MgHfTa2O8 (space group P2), neutral missing tantalum atom (v_Ta) (site 1 of 2), simulation box of 24 atoms by PBEsol -> total spin magnetic moment of the cell 5 μB, largest local spin magnetic moment μ_spin 0.902 μB
sodium sulfate-V, nitrogen dopant on an oxygen site (N_O), 1-in-16 replacement by r2SCAN+rVV10 -> total spin magnetic moment of the cell 1 μB, largest local spin magnetic moment μ_spin 0.458 μB
sodium peroxide (space group P31m), fluorine dopant on an oxygen site (F_O) (site 1 of 2), 1-in-18 replacement by r2SCAN -> total spin magnetic moment of the cell 1 μB
Mg3ZnO4 (space group Pmmm), neutral missing magnesium atom (v_Mg) (site 1 of 2), simulation box of 32 atoms by PBE+D3 -> total spin magnetic moment of the cell 1.979 μB, largest local spin magnetic moment μ_spin 0.157 μB
anatase-type SnO2 (space group I41/amd), P substituting for O, 1 in 20 by r2SCAN -> total spin magnetic moment of the cell 1 μB, largest local spin magnetic moment μ_spin 0.460 μB
ScGa2AlN4 (space group P-42m), carbon dopant on a nitrogen site (C_N), x_C = 25% by PBEsol -> total spin magnetic moment of the cell 1 μB, largest local spin magnetic moment μ_spin 0.344 μB
Mg2ZnO3 (space group P-3m1), chlorine dopant on an oxygen site (Cl_O) (next to 3 Mg and 3 Zn), 1-in-12 replacement by HSE06 (remark: doubtful) -> total spin magnetic moment of the cell 0.500 μB, largest local spin magnetic moment μ_spin 0.062 μB
cobalt gallate (space group I41/amd), aluminum dopant on a cobalt site (Al_Co), 1-in-4 replacement by PBEsol (remark: doubtful: the moment doesn't fit the electron count, so bands are partly filled on this k-mesh) -> total spin magnetic moment of the cell 2.927 μB, largest local spin magnetic moment μ_spin 2.337 μB
β-CaB₂H₈ (space group P4₂/m), Zn at the B position, 12.5% Zn by PBEsol -> total spin magnetic moment of the cell 1 μB, largest local spin magnetic moment μ_spin 0.117 μB
CaMg14Mn (space group Amm2), neutral interstitial carbon atom (C_i), simulation box of 32 atoms by LDA (remark: doubtful) -> total spin magnetic moment of the cell 6.487 μB
titanium dioxide (space group P6422), fluorine dopant on an oxygen site (F_O), x_F = 5.56% by PBEsol+U -> total spin magnetic moment of the cell 1 μB, largest local spin magnetic moment μ_spin 0.344 μB
InHF2 (space group P4/mmm), neutral interstitial hydrogen (H_i), simulation box of 32 atoms by HSE06@PBE -> total spin magnetic moment of the cell 1 μB, largest local spin magnetic moment μ_spin 0.264 μB
Mo2S2SeTe (space group P3m1), neutral antisite molybdenum on the tellurium sublattice (Mo_Te), simulation box of 24 atoms by LDA -> total spin magnetic moment of the cell 1.996 μB, largest local spin magnetic moment μ_spin 1.385 μB
silicon carbide (space group P-6m2), aluminum dopant on a silicon site (Al_Si) (site 1 of 2), 1-in-18 replacement by LDA (remark: doubtful) -> total spin magnetic moment of the cell 0.000 μB, largest local spin magnetic moment μ_spin 0.000 μB
monoclinic indium germanate, nitrogen dopant on an oxygen site (N_O) (site 3 of 3), 1-in-21 replacement by r2SCAN -> total spin magnetic moment of the cell 1 μB
Mg2AlN2I (space group I-4m2), cobalt dopant on a magnesium site (Co_Mg) (4-fold site), 1-in-10 replacement by PBEsol -> total spin magnetic moment of the cell 3 μB, largest local spin magnetic moment μ_spin 2.292 μB
SnSi7C8 (space group Cm), indium dopant on a silicon site (In_Si) (site 5 of 7), 1-in-14 replacement by SCAN (remark: doubtful) -> total spin magnetic moment of the cell 0.336 μB, largest local spin magnetic moment μ_spin 0.068 μB
Na3LiI4 (space group P-43m), neutral Cu interstitial, 32-atom cell by r2SCAN -> total spin magnetic moment of the cell 1 μB, largest local spin magnetic moment μ_spin 0.234 μB
ScGaO3 (space group R3c), Sn substituting for Sc, 25% Sn by PBEsol (remark: doubtful) -> total spin magnetic moment of the cell 0.440 μB, largest local spin magnetic moment μ_spin 0.068 μB
Sn2GeSiO8 (space group Pm), aluminum dopant on a tin site (Al_Sn) (site 2 of 2), x_Al = 12.5% by PBEsol (remark: doubtful) -> total spin magnetic moment of the cell 0.001 μB, largest local spin magnetic moment μ_spin 0.000 μB
AlTaN2O (space group Cc), neutral N vacancy (next to 1 Al and 2 Ta), 40-atom cell by r2SCAN -> total spin magnetic moment of the cell 1 μB, largest local spin magnetic moment μ_spin 0.089 μB
sodium tetrafluoroaurate (space group I4/mcm), magnesium dopant on a gold site (Mg_Au), 1-in-4 replacement by PBE (remark: doubtful: the moment doesn't fit the electron count, so bands are partly filled on this k-mesh) -> total spin magnetic moment of the cell 0.694 μB, largest local spin magnetic moment μ_spin 0.161 μB
In3GaSe4 (space group P3m1), neutral missing gallium atom (v_Ga), simulation box of 32 atoms by LDA (remark: doubtful: the moment doesn't fit the electron count, so bands are partly filled on this k-mesh) -> total spin magnetic moment of the cell 0.550 μB, largest local spin magnetic moment μ_spin 0.071 μB
sulphohalite (Na6S2O8FCl), neutral antisite chlorine on the sulfur sublattice (Cl_S), simulation box of 36 atoms by PBE+D3 -> total spin magnetic moment of the cell 1 μB, largest local spin magnetic moment μ_spin 0.193 μB
HfZrSi2O8 (space group P-4m2), nitrogen dopant on an oxygen site (N_O) (site 1 of 4), x_N = 12.5% by revPBE -> total spin magnetic moment of the cell 1 μB, largest local spin magnetic moment μ_spin 0.696 μB
ε-indium sulfide, cadmium dopant on an indium site (Cd_In), 1-in-12 replacement by PBE (remark: doubtful) -> total spin magnetic moment of the cell 0.950 μB
alumina (space group R-3), tin dopant on an aluminum site (Sn_Al) (site 1 of 3), 1-in-16 replacement by revTPSS -> total spin magnetic moment of the cell 0.926 μB, largest local spin magnetic moment μ_spin 0.311 μB
delafossite LaCuO2 (space group R-3m), neutral antisite lanthanum on the copper sublattice (La_Cu), simulation box of 32 atoms by r2SCAN (remark: doubtful) -> total spin magnetic moment of the cell 0.222 μB, largest local spin magnetic moment μ_spin 0.014 μB
HfZrS4 (space group P-3m1), neutral missing sulfur atom (v_S) (site 3 of 4), simulation box of 36 atoms by PBE+D3(BJ) (remark: doubtful: the moment doesn't fit the electron count, so bands are partly filled on this k-mesh) -> total spin magnetic moment of the cell 0.875 μB, largest local spin magnetic moment μ_spin 0.136 μB
chromium borate (space group R-3c), phosphorus dopant on an oxygen site (P_O), 1-in-24 replacement by vdW-DF-cx -> total spin magnetic moment of the cell 23 μB, largest local spin magnetic moment μ_spin 2.853 μB
HfTiCl8 (space group P2), V substituting for Ti, 1 in 4 by r2SCAN+rVV10 -> total spin magnetic moment of the cell 1 μB, largest local spin magnetic moment μ_spin 0.917 μB
Sn2SeO3 (space group R-3m), phosphorus dopant on a selenium site (P_Se), 1-in-4 replacement by LAK -> total spin magnetic moment of the cell 1 μB, largest local spin magnetic moment μ_spin 0.352 μB